When a neutral Te atom on Si's site in bromine-passivated silicon (001) surface with 2×1 periodicity (2.36 nm² simulation cell) is calculated with rev-vdW-DF2//r2SCAN+rVV10 (remark: r2SCAN+rVV10 missed its lab check), the segregation energy from the ninth atomic layer to the top atomic layer (negative if favourable) is -1.10 eV, the segregation energy from the ninth atomic layer to the second atomic layer (negative if favourable) is -0.40 eV, the segregation energy from the ninth atomic layer to the third atomic layer (between the dimer rows) (negative if favourable) is -0.04 eV, the segregation energy from the ninth atomic layer to the fourth atomic layer (between the dimer rows) (negative if favourable) is -0.14 eV, the segregation energy from the ninth atomic layer to the fourth atomic layer (under a dimer row) (negative if favourable) is 0.01 eV and the segregation energy from the ninth atomic layer to the sixth atomic layer (negative if favourable) is 0.02 eV.

When a neutral P atom on Si's site in clean Si(001)-2×1, strained by +1.5% in its plane (2.44 nm² cell) is calculated with r2SCAN+rVV10 (remark: this method missed its lab check; the reference's carrier lies at the surface, so it depends on that one's depth), the segregation energy from the ninth atomic layer to the top atomic layer (negative if favourable) is -1.11 eV, the segregation energy from the ninth atomic layer to the second atomic layer (negative if favourable) is -0.35 eV, the segregation energy from the ninth atomic layer to the third atomic layer (between the dimer rows) (negative if favourable) is 0.04 eV, the segregation energy from the ninth atomic layer to the third atomic layer (under a dimer row) (negative if favourable) is -0.50 eV, the segregation energy from the ninth atomic layer to the fourth atomic layer (between the dimer rows) (negative if favourable) is -0.03 eV and the segregation energy from the ninth atomic layer to the fourth atomic layer (under a dimer row) (negative if favourable) is -0.55 eV.